Computed values

Cu2AuBeZn (space group I4mm, tetragonal) by r2SCAN meta-GGA => density 10.68 g/cm³, states at Fermi level 0.253 per eV per atom
K2CdTe2 (space group Ibam, orthorhombic), (120) surface plane by r2SCAN+rVV10 => surface energy 0.30 J/m²
NaHf2TaN4 (space group P63/mmc, hexagonal) by r2SCAN meta-GGA => net moment 0.00 μB per atom
Ir3PtSn4 (space group R3) by r2SCAN meta-GGA => energy of formation -0.12 eV per atom
Ta2Co3Rh3 (space group Im-3m, cubic), (111) surface plane by r2SCAN meta-GGA => surface energy 2.43 J/m²
In23TcAs7Te24Se (space group Cm, monoclinic) by r2SCAN+rVV10 => density 5.67 g/cm³, energy above competing phases 59 meV/atom, cohesive energy 3.07 eV/atom, states at Fermi level 0.00 per eV per atom
Mg4Co7Ge (space group Amm2, orthorhombic), (001) surface plane by r2SCAN meta-GGA => surface energy 1.45 J/m²
Cu3PS4 (space group I-42m, tetragonal) by r2SCAN+rVV10 => net moment 0.00 μB per atom
Dy6Ni16Si7 (space group Fm-3m) by r2SCAN meta-GGA => bulk modulus 154 GPa
NiCu47Ge6 (space group Pm, monoclinic), (001) surface plane by RPBE (remark: relaxed again to a volume 9% larger than its try's) => adsorption energy of H by RPBE -0.21 eV, adsorption energy of OH by RPBE -0.14 eV, adsorption energy of H less that of OH by RPBE -0.07 eV
Zr2Hg4In2N (space group P-3m1, trigonal) by r2SCAN+rVV10 => volume 20.6 Å³ per atom
MgFe2O3 (space group C2/c, monoclinic), gap: HSE06, wavelength: 589, thickness: 500 by r2SCAN+U with independent particles and HSE06's gap, where absorption reaches 1 per μm (remark: 1.19 eV above the gap) => photon energy at which absorption reaches 1 per μm 3.84 eV
Li2Mg5Ga4Te12 (space group I-4) by r2SCAN meta-GGA => bulk modulus 33 GPa
CoBe4Al (space group F-43m) by r2SCAN meta-GGA => shear modulus 176 GPa, Young's modulus 386 GPa
Li2(NH3)2AsH (space group P1, triclinic) by G0W0@r2SCAN => calculated band gap by G0W0 3.87 eV
Hf2W3Al (space group P63/mmc, hexagonal), (10-10) surface plane by r2SCAN meta-GGA => surface energy 2.89 J/m²
Y16AlSi11 (space group P-4, tetragonal) by r2SCAN meta-GGA => bulk modulus 71 GPa
Ag2Hg2InV3O12 (space group Cc, monoclinic) by r2SCAN meta-GGA => net moment 0.00 μB per atom
clinopyroxene MgGeO3 by HSE06 hybrid DFT => least vertical distance from the electrons' band to the next, near its edge, in HSE06, up to 5 eV 2.30 eV
inverse spinel CuFe2O4 (space group Imma) by r2SCAN meta-GGA => largest atomic moment 3.79 μB, magnetisation 0.16 T, lead of parallel spins over the best other order -213 meV per magnetic atom [experiment: CuFe2O4 (tetragonal spinel, I41/amd): saturation magnetisation 0.17 T (298 K, slow cooled)]
Pt2BP7F24 (space group R3m, rhombohedral), (11-20) surface plane by r2SCAN+rVV10 => surface energy 0.10 J/m²
MoIn26SnP26 (space group F-43m, cubic) by r2SCANh => energy of formation -0.27 eV per atom
Hf9Ta7N24 (space group P2, monoclinic), (11-1) surface plane by r2SCAN meta-GGA => surface energy 1.44 J/m²
CaTa2O6 (space group Pbcn, orthorhombic), (010) surface plane, against: InP by r2SCAN meta-GGA (remark: about 0.6 eV less on a face of like energy) => semilocal ionisation energy 8.03 eV, semilocal electron affinity 3.14 eV
Ba4Ni3Cr(P2O7)4 (space group P1) by r2SCAN+U => bulk modulus 49 GPa
GaReO5 (space group I-4, tetragonal) by r2SCAN, with faces that a learned potential relaxed and DFT didn't => formation energy of a 5 nm particle, from slabs that a learned potential relaxed and DFT didn't -1.697 eV per atom
Li2O (space group Fm-3m, cubic) by an optimally tuned hybrid (PBE-based) => calculated excess of the least direct gap over the band gap, by the optimally tuned hybrid 0.54 eV, tuned share of exact exchange at short range 34.8 %, spread of the Wannier function that it's tuned on 0.93 Å²
Zn3Sn3As2P4 (space group I-42d, tetragonal) by r2SCAN+rVV10 => net moment 0.00 μB per atom
V5W4S (space group Cmcm, orthorhombic) by DFT (PBEsol) => volume 14.0 Å³ per atom
LiCa2YSeS3 (space group Pnma, orthorhombic) by r2SCAN, for its lowest face => surface energy 0.48 J/m², ionisation energy of the face 5.21 eV
Mg3Ag8Be (space group Amm2, orthorhombic), (031) surface plane by learned potential, on a structure that it relaxed and DFT didn't => adsorption energy of Cl by a learned potential, on a structure that it relaxed and DFT didn't -1.84 eV, adsorption energy of OH by a learned potential, on a structure that it relaxed and DFT didn't -1.78 eV, adsorption energy of Cl less that of OH by a learned potential, on a structure that it relaxed and DFT didn't -0.06 eV
TcP (space group Pnma, orthorhombic), (011) surface plane by r2SCAN meta-GGA => work function 5.09 eV